Computed values

Task: estimate the harmonic transition-state theory on optB88-vdW//rev-vdW-DF2 result for the reaction Ir(CH2CHCH2)(CO)3* → Ir(CH2CCH2)(CO)3* + H* on Ir(211) precovered with 7.7 O per nm² (1.82 nm² cell) (remark: the same calculation in rev-vdW-DF2 missed its lab check on clean surfaces' barriers; the barrier may be too high, as the path starts above the reactants' lowest state; may be too fast, as any rise to the separated fragments isn't counted).
Answer: common logarithm of the reaction probability per surface collision from the gas phase at 300 °C, layer blocking not included 0.0

Task: estimate the harmonic transition-state theory on optB88-vdW//rev-vdW-DF2 result for the H2O2* → 2 OH* step on Rh(111) bearing an adlayer of 3.0 CH2CHCH2/nm² (A = 1.01 nm²) (remark: the same calculation in rev-vdW-DF2 missed its lab check on clean surfaces' barriers; any barrier to entering the layer is left out).
Answer: common logarithm of the reaction probability per surface collision from the gas phase at 300 °C, layer blocking not included 0.0

Task: estimate the harmonic transition-state theory on r²SCAN+rVV10//rev-vdW-DF2 result for the reaction CH3OH* → CH3O* + H* on Ru(0001) precovered with 1.3 hfac per nm² (1.59 nm² cell, hfac: hexafluoroacetylacetonate) (remark: the same calculation in rev-vdW-DF2 missed its lab check on clean surfaces' barriers; the barrier may be too high, as the path starts above the reactants' lowest state; any barrier to entering the layer is left out).
Answer: common logarithm of the reaction probability per surface collision from the gas phase at 300 °C, layer blocking not included -1.3

Task: estimate the harmonic transition-state theory on optB88-vdW//rev-vdW-DF2 result for the surface reaction CH3CH(CH3)OH* → CH3CH(CH3)O* + H* on the (110) face of molybdenum with 1.1 preadsorbed C6H5CH3 per nm² (A = 1.75 nm²) (remark: the same calculation in rev-vdW-DF2 missed its lab check on clean surfaces' barriers; any barrier to entering the layer is left out; may be too fast, as any rise to the separated fragments isn't counted).
Answer: common logarithm of the reaction probability per surface collision from the gas phase at 300 °C, layer blocking not included 0.0

Q: What does harmonic transition-state theory on RPBE//rev-vdW-DF2 give for AlCl3* dissociation to AlCl2* and Cl* on the Al/Ni-terminated NiAl(110) surface with 22.4 preadsorbed Ni atoms per nm² (A = 0.94 nm²) (remark: may be too fast, as any rise to the separated fragments isn't counted)?
A: The common logarithm of the reaction probability per molecule striking the surface from the gas at 300 °C is 0.0.

Q: What does harmonic transition-state theory on rev-vdW-DF2 give for the surface reaction WOCl4_ad → WCl4_ad + O_ad on Si-terminated WSi2(112) (tetragonal phase) in the presence of 7.2 coadsorbed H per nm² (A = 1.24 nm²) (remark: this method missed its lab check on clean surfaces' barriers; the layer rearranges into a higher form than its reference, and a lower one may exist; any barrier to entering the layer is left out; DFT didn't follow the whole path; may be too fast, as any rise to the separated fragments isn't counted)?
A: The common logarithm of the reaction probability per surface collision from the gas phase at 300 °C, layer blocking not included is -3.9.

Q: What does harmonic transition-state theory on optB88-vdW//rev-vdW-DF2 give for the reaction SiH2Cl2* → SiHCl2* + H* on Si-terminated TaSi2(10-12) precovered with 15.7 F per nm² (1.53 nm² cell) (remark: the same calculation in rev-vdW-DF2 missed its lab check on clean surfaces' barriers; the layer has a lower arrangement that the search missed; the surface itself rearranges; counts from the reactant's rearranged layer; the search may have missed a lower arrangement of the layer; may include a further rebuilding of the surface)?
A: The common logarithm of the reaction probability per surface collision from the gas phase at 300 °C, layer blocking not included is -15.4.

Task: estimate the harmonic transition-state theory on r²SCAN+rVV10//rev-vdW-DF2 result for the surface reaction Al(C2H5)3(a) → Al(C2H5)2(a) + C2H5(a) on Al-terminated Al3Ta(110) with I preadsorbed at 5.0 atoms nm⁻² (A = 1.4 nm²) (remark: the same calculation in rev-vdW-DF2 missed its lab check on clean surfaces' barriers; the saddle has no imaginary mode on a rigid slab; any barrier to entering the layer is left out; may be too fast, as any rise to the separated fragments isn't counted).
Answer: common logarithm of the reaction probability per surface collision from the gas phase at 300 °C, layer blocking not included -1.9